First-principles data

FLiNiO (Pmc21, no. 26) by r2SCAN+U => heat of formation -1.98 eV per atom
Ca4Na2Ni3O12Sc (C2, no. 5) by r²SCAN => heat of formation -2.24 eV per atom
CuF5Mo (C2/c, no. 15) by r2SCAN+U => heat of formation -2.35 eV per atom
Cu2NiO4 (C2/c, no. 15) by r2SCAN+U => heat of formation -0.68 eV per atom
CMnTa2 (P63/mmc, no. 194) by r²SCAN => heat of formation -0.34 eV per atom
LaBiOSeS (P4/nmm) by vdW-DF3-opt2 => heat of formation -1.82 eV per atom
CrHfP (Pnma, no. 62) by r²SCAN => heat of formation -0.95 eV per atom
AgNbO3 (C2/m, no. 12) by r²SCAN => heat of formation -2.10 eV per atom
Bi4O5S (Cc, no. 9) by r2SCAN+rVV10 => heat of formation -1.21 eV per atom
Ni2C (R-3m) by r²SCAN => heat of formation 0.06 eV per atom
PdPt2Au (P4/nmm) by r²SCAN => heat of formation -0.03 eV per atom
BaBiCuF7 (Pna21, no. 33) by r²SCAN => heat of formation -2.83 eV per atom
monoclinic CoSb2 (P21/c), no spin by r2SCAN+rVV10 => heat of formation -0.11 eV per atom; vs experiment: CoSb2 (P21/c): formation enthalpy = -54 kJ/mol (298 K)
Cu3AsS4 (I-42m) by r2SCAN+rVV10 => heat of formation -0.29 eV per atom; vs experiment: Cu3AsS4 (enargite, Pmn21): formation enthalpy = -179 kJ/mol (298.15 K)
EuO4PrTi (P21, no. 4) by r2SCAN+U => heat of formation -3.36 eV per atom
AsBaNSn2 (P21/c, no. 14) by r²SCAN => heat of formation -0.30 eV per atom
Fe8Ge2Si9 (P-4c2) by r²SCAN => heat of formation -0.03 eV per atom
CaCo2P2 (P-3m1, no. 164) by r²SCAN => heat of formation -0.76 eV per atom
CuO4Rb2V (F-43m, no. 216) by r²SCAN => heat of formation -1.92 eV per atom
BaTa3GaN (P21) by r²SCAN => heat of formation -0.59 eV per atom
Al2O5Sn2 (P2/c, no. 13) by r²SCAN => heat of formation -2.41 eV per atom
Ge5SiSn (R-3m, no. 166) by r²SCAN => heat of formation 0.05 eV per atom
C2In4Ni (P-3, no. 147) by r2SCAN+rVV10 => heat of formation -0.05 eV per atom
Cu2GaGe (P-3m1, no. 164) by r²SCAN => heat of formation -0.03 eV per atom